Within optB88-vdW, In2Al3P2Sb3 (space group Cm, #8) is found to have an effective mass of electrons of 0.08 m_0.
6H-SiC (space group P63mc, #186) ([11-20]–[1-100] shear strain: +5.4%) was studied in PBEsol, where its calculated direct band gap equals 2.830 eV. As measured, unstrained SiC (cubic, F-43m) has a smallest direct gap of 6.0 eV (300 K).